At the DD-r²SCAN + one-dimensional multiphonon theory with HSE06 coupling level, the oxygen-fluorine pair (O_i–F_i) in diamond cubic Si (total magnetic moment 0 μB for q = +1 and 1 μB for q = 0) (remark: one charge is never the lowest (negative U); from an extrapolated curve; near or past the s-wave limit, so it only shows fast capture; such values missed their lab check badly, and real capture can be far faster) shows a σn(T = 300 K) for direct multiphonon capture of an electron at a defect of charge +1 of 2.7e-13 cm².

According to PBEsol on HSE06 geometries, Ca on Al's site next to F on O's site in α-Al2O3 [R-3c] (charge +1, spin 1/2, about C1 symmetry, nucleus: O with 3 Al at 1.86 to 1.95 Å, 1 O at 2.12 Å and 1 Ca at 2.13 Å, 2.12 Å from the atom with the most spin) has an isotropic ¹⁷O HFCC of -45.5 MHz, an anisotropic ¹⁷O hyperfine coupling constant b (A∥ = a + 2b) of -58.6 MHz, an oxygen-17 quadrupole coupling constant (QCC) of -4.76 MHz and a site spin magnetisation (Voronoi-cell integration) of 0.362 electrons.